DFT results

Within r²SCAN+rVV10, the Co(0001)/rock salt-type LiCl(001) interface is found to have a separation between the metal and substrate slabs of 2.71 Å. the Cd(0001)/fluorite-type CaF₂(111) interface was studied in r²SCAN+rVV10, where its separation between the metal and substrate slabs equals 2.92 Å. the Au(111)/Al₂O₃(100) (β-gallia type) interface was studied in r²SCAN+rVV10, where its separation between the metal and substrate slabs equals 2.98 Å. Within r²SCAN+rVV10, the Rh(111)/ilmenite-type MgTiO₃(101̄4) interface is found to have a separation between the metal and substrate slabs of 1.70 Å. In(101) on SiC(110) (zinc blende structure) was studied in r²SCAN+rVV10, where its separation between the metal and substrate slabs equals 2.26 Å. Within r²SCAN+rVV10, Pb(001) on C(110) (diamond structure) is found to have a separation between the metal and substrate slabs of 2.04 Å. Co(0001) on PbO(001) (litharge structure) was studied in r²SCAN+rVV10, where its separation between the metal and substrate slabs equals 2.55 Å. Within r²SCAN+rVV10, the Zn(0001)/antifluorite-type Li₂O(110) interface is found to have a separation between the metal and substrate slabs of 2.41 Å. Within r²SCAN+rVV10, the Ti(0001)/C49-type HfSi₂(101) interface is found to have a separation between the metal and substrate slabs of 1.61 Å. Within r²SCAN+rVV10, the Tl(0001)/spinel-type MgGa₂O₄(001) interface is found to have a separation between the metal and substrate slabs of 2.94 Å. the RuAl(110)/matlockite-type LaOBr(001) interface was studied in r²SCAN+rVV10, where its separation between the metal and substrate slabs equals 2.73 Å. Within r²SCAN+rVV10, the Ir(111)/orthorhombic perovskite-type CaTiO₃(100) interface is found to have a separation between the metal and substrate slabs of 2.05 Å. Ru(0001) on C-ended W2C(110) (ζ-Fe2N structure) was studied in r²SCAN+rVV10, where its separation between the metal and substrate slabs equals 1.70 Å. the W(110)/B-type pentoxide-type Nb₂O₅(110) interface was studied in r²SCAN+rVV10, where its separation between the metal and substrate slabs equals 1.36 Å. Within r²SCAN+rVV10, the Au(001)/SiO₂(110) (rutile type) interface is found to have a separation between the metal and substrate slabs of 2.08 Å. Within r²SCAN+rVV10, the RuAl(110)/rutile-type OsO₂(101) interface is found to have a separation between the metal and substrate slabs of 1.46 Å.